DFT results

InP channel with an amorphous NbTaO5 dielectric; dielectric-dependent PBE0 (remark: a learned potential made the glass; this method failed its lab check); calculated insulator band gap: 5.088 eV
GaN channel with an amorphous Y0.6Mg0.4O1.3 dielectric; dielectric-dependent PBE0 (remark: a learned potential made the glass); calculated insulator band gap: 5.579 eV
amorphous Be0.6Ga0.4O1.2 on 4H-SiC; dielectric-dependent PBE0 (remark: a learned potential made the glass); calculated insulator band gap: 6.283 eV
GaN channel with an amorphous LaO1.09N0.27 dielectric; dielectric-dependent PBE0 (remark: a learned potential made the glass); calculated insulator band gap: 3.207 eV